At the r²SCAN level, TlAgTe (P2₁3, No. 198) shows a computed E_gap of 1.2 eV.